{"formula": "BAs", "sg": "F-43m", "case": "[110] tensile deformation with full transverse and shear relaxation", "xc": "PBEsol", "σ_true at 1% tensile strain [GPa]": 2.97, "σ_true at 2.5% tensile strain [GPa]": 7.11, "σ_true at 5% tensile strain [GPa]": 13.2, "σ_true at 7.5% tensile strain [GPa]": 18.3, "σ_true at 10% tensile strain [GPa]": 22.5, "σ_true at 12.5% tensile strain [GPa]": 25.8}
{"formula": "otherwise H-passivated Si(001)-2×1 surface with rebonded SB steps", "case": "reaction Si3H8(g) → SiH(SiH3)2* + H* (dissociative adsorption) at the two atoms of the upper terrace's last dimer (bare Si and bare Si), periodic surface cell, 4.73 nm²", "xc": "r²SCAN+rVV10", "d_Si-Si (new bond, final state) [Å]": 2.36, "d(H-Si) of the new bond, product [Å]": 1.49}
{"formula": "SiHI2 adsorbed on Si-terminated C49-TiSi2(021) (axes a < c < b)", "xc": "RPBE//rev-vdW-DF2", "remark": "the same calculation in rev-vdW-DF2 missed its lab check; the surface itself rearranges; some starts fell apart, so it may be short-lived", "formation energy (gas-phase references: HI, SiH4, H2) [eV]": -1.15}
{"formula": "electron-induced heterolytic cleavage CF3CHFCF3 → CF3CHFCF2⁺ + F⁻ in the gas phase", "case": "parent molecule: 1,1,1,2,3,3,3-heptafluoropropane", "xc": "ωB97M-V//ωB97X-D3(BJ)", "remark": "not checked against measurements", "thermochemical threshold at 0 K [eV]": 10.59}
{"formula": "a single Zn adatom on Ru(0001)", "case": "unreacted with the surface", "xc": "RPBE", "remark": "the same calculation in r2SCAN+rVV10 missed its lab check", "adatom binding energy E_b, free-atom reference (positive = bound) [eV]": 1.23}
{"formula": "ScAgGe", "sg": "P-62m", "case": "geometry optimized at the r²SCAN level", "xc": "r²SCAN with spin–orbit coupling", "ρ₀λ product along a (constant mean free path approximation) [×10⁻¹⁶ Ω m²]": 161, "resistivity–mean free path product for transport along c, constant-λ approximation [×10⁻¹⁶ Ω m²]": 49.0, "resistivity scaling figure of merit ρλ (constant-λ approximation, from orientation-averaged σ) [×10⁻¹⁶ Ω m²]": 91.5}
{"formula": "TaC", "sg": "Fm-3m", "case": "O trapped at a vacancy of C, O next to 6 Ta", "xc": "r2SCAN", "remark": "rough, from a coarse k-mesh", "relaxation volume ΔV_rel [Å^3]": 1.1}
{"formula": "a-HfO2 with a surface OH coverage of 6.7 per nm²", "case": "reaction PH2(tBu) → C4H10P* + H* (by P-H scission, with the H going to the surface's O; PH2(tBu) = (tert-butyl)phosphine), simulation cell cross-section 1.19 nm²", "xc": "r²SCAN+rVV10", "remark": "not checked against measurements; one patch of a glass that a learned potential made; other bonds change too", "reaction energy with the products still adsorbed and the surface annealed, referenced to the separated reactants [eV]": -0.20}
{"formula": "a shorted capacitor of wurtzite Al0.67Sc0.33N (0001) between W(110) electrodes", "case": "8 cation planes thick, ordered alloy with zigzag chains of the rarer cation, bcc W strained to fit the film, abrupt single-domain model, at the interface that the polarization points away from", "xc": "r²SCAN+rVV10", "remark": "not checked against measurements", "number of contacts per unit area between film Sc and electrode W atoms [per nm²]": 15.7, "d_min(Sc_film–W_electrode) [Å]": 2.70, "⟨d⟩ of Sc(film)–W(electrode) contacts [Å]": 3.31}
{"formula": "PF3 adsorbed on the α-cristobalite SiO2 (101) surface (4.9 single silanols nm⁻²)", "case": "associative (non-dissociative) adsorption at 0.61 nm⁻²", "xc": "ωB97M-V//r²SCAN+rVV10", "remark": "the same calculation in r2SCAN+rVV10 missed its lab check", "ΔE_ads (negative means binding) [eV]": -0.31}
{"formula": "InGaZnO4 in a low-density amorphous state at 5.53 g/cm³", "case": "O atom (bonded to 2 In, 1 Ga and 1 Zn; 3.95 Å from the defect) at an O vacancy (charge 0; the missing O was bonded to 1 In, 1 Ga and 1 Zn; nearest metals Ga at 1.6 Å, In at 1.8 Å, Zn at 1.9 Å, Zn at 3.1 Å and Zn at 3.1 Å)", "xc": "HSE06 on r²SCAN geometries", "remark": "such values missed their lab check; a learned potential made the glass; includes a lasting rearrangement of the glass", "oxygen-17 quadrupolar coupling C_Q [MHz]": -2.67}
{"formula": "gas-phase dissociative electron attachment e⁻ + ZnCl2(SMe2) → ZnCl(SMe2) + Cl⁻", "xc": "B2GP-PLYP-D3(BJ)//ωB97X-D3(BJ)", "remark": "not checked against measurements", "thermochemical threshold at 0 K [eV]": 1.04}
{"formula": "an adlayer of N(CH3)2 on Si-terminated Mo3Si(110)", "case": "1.35 nm² cell", "xc": "rev-vdW-DF2", "remark": "not checked against measurements", "ΔE_f per adsorbate at θ = 5.2 nm⁻² (ref. CH4(g), NH3(g), H2(g)) [eV]": 1.38, "ΔE_f per adsorbate at θ = 5.9 nm⁻² (ref. CH4(g), NH3(g), H2(g)) [eV]": 1.59}
{"formula": "fluorinated α-Al2O3(0001), with 15.3 F per nm²", "case": "ligand transfer F* + BCl3 → Cl* + BFCl2, which hands Cl to a top Al atom (originally bonded to 3 O and 3 F), 1.37 nm² cell", "xc": "r²SCAN+rVV10", "remark": "not checked against measurements; a surface atom is also pulled from its site; the product has a lower form", "energy change of reaction, separated reactants to products after desorption [eV]": 2.26, "E_des of the gaseous product [eV]": 0.47}
{"formula": "layered hexagonal (held flat) GaN with Ca on 25% of the cation sites and Ta on 12.5% of the cation sites", "case": "stress-free, one quasi-random Ga30Ca12Ta6N48 cell", "xc": "LDA", "remark": "not checked against measurements", "a [Å]": 3.520, "unit-cell dimension along the c axis [Å]": 4.527}
{"formula": "zinc-blende InP", "case": "substitutional S on the P site adjacent to substitutional C on the P site, charge 0, Cs symmetry, local vibrational mode: the 3rd highest of 3, mainly a stretch of In-C", "xc": "r2SCAN", "¹²C→¹³C isotope shift of the harmonic frequency for the defect's C atom [1/cm]": -19.0}
{"formula": "an isolated pair of neutral Li and Sb atoms", "case": "lowest electronic state found, classical scattering by the repulsive part of the potential, by centre-of-mass energy", "xc": "scalar-relativistic ωB97M-V", "remark": "not checked against measurements", "diffusion cross-section Q⁽¹⁾ at E = 100 eV [Å²]": 2.22, "diffusion cross-section Q⁽¹⁾ at E = 300 eV [Å²]": 1.18, "diffusion cross-section Q⁽¹⁾ at E = 1000 eV [Å²]": 0.490, "diffusion cross-section Q⁽¹⁾ at E = 3000 eV [Å²]": 0.196}
{"formula": "the aqueous equilibrium [Ni(C2H6O7P2)(H2O)4] ⇌ [Ni(C2H5O7P2)(H2O)4]⁻ + H⁺", "case": "ligand, in any protonation state: 1-hydroxyethane-1,1-diphosphonate", "xc": "LC-ωPBE-D3(BJ)/SMD//B3LYP-D4 with no outer waters and a literature proton hydration energy", "remark": "the same calculation in ωB97M-V/SMD missed its lab check; the method's mean absolute error on like measurements is 4.1 log units", "−log K_a at 25 °C": 7.5}
{"formula": "monoclinic As2Se3", "case": "interstitial Mg", "xc": "r²SCAN+rVV10 with HSE06 band edges", "remark": "not converged with the cell's size; a lower state may be missing; a charge may not be stable", "(+/0) CTL above the VBM [eV]": 1.38, "(+/0) CTL below the CBM [eV]": 0.62}
{"formula": "bare W(110) slab", "case": "MoF6 adsorbed on a full inhibitor layer of acetic acid (bound by AcOH → C2H3O2* + ½ H2; 7.4 per nm²), less one molecule per cell,, 1.48 nm² supercell, gas pressure 10 Pa", "xc": "transition-state theory on rev-vdW-DF2//r²SCAN+rVV10", "remark": "not checked against measurements; each molecule is taken to wait as the bound ion; the adsorbed precursor is ionized, so this holds only at about one per cell; with estimated vibrations", "base-10 logarithm of the equilibrium fractional coverage of the intact adsorbate at 400 °C, without reactions": -0.6}
{"formula": "non-crystalline In–Ga–Zn oxide with [In]:[Ga]:[Zn] = 2:1:3", "case": "O atom (bonded to 1 Ga and 3 Zn; 2.99 Å from the defect) at an O vacancy (charge 0; the missing O was bonded to 1 In, 1 Ga and 2 Zn; nearest metals Ga at 1.7 Å, In at 1.9 Å, Zn at 2.0 Å, Zn at 2.6 Å and Ga at 2.8 Å)", "xc": "HSE06 on r²SCAN geometries", "remark": "such values missed their lab check; a learned potential made the glass; it may ionize in a larger cell; the sign means little, as η is near 1", "oxygen-17 quadrupolar coupling C_Q [MHz]": -1.81}
{"formula": "Ga2O3 (amorphous)", "case": "Ga atom (neighbours O at 1.80, 1.83, 1.85 and 1.90 Å; nearest metal Ga at 2.78 Å; 4.29 Å from the defect) at an O vacancy (charge +1; the missing O was bonded to 2 Ga; nearest metals Ga at 1.9 Å, Ga at 2.9 Å, Ga at 3.1 Å, Ga at 3.4 Å and Ga at 3.5 Å)", "xc": "HSE06 on r²SCAN geometries", "remark": "a learned potential made the glass; this form is never the stable one in HSE06", "s contribution to the local spin moment in the PAW sphere [electrons]": 0.001, "spin-up minus spin-down p occupancy of the atom's PAW sphere [electrons]": 0.001, "on-site d spin population (PAW sphere) [electrons]": 0.000}
{"formula": "gas-phase reaction PMe2(CF3) → PMe2 + CF3", "xc": "CCSD(T)//PBE0-D3(BJ)", "BDE_298 [kJ mol⁻¹]": 317.8}
{"formula": "fluorite CaF2", "case": "substitutional Si on the F site", "xc": "DD-RSH-CAM", "nearest-neighbour Si–F distance, charge state +1 [Å]": 1.77, "Si off-site displacement, q = +1 [Å]": 1.86, "nearest-neighbour Si–Ca distance, charge state -1 [Å]": 2.59, "Si off-site displacement, q = -1 [Å]": 0.67, "nearest-neighbour Si–Ca distance, charge state -2 [Å]": 2.57, "Si off-site displacement, q = -2 [Å]": 1.05}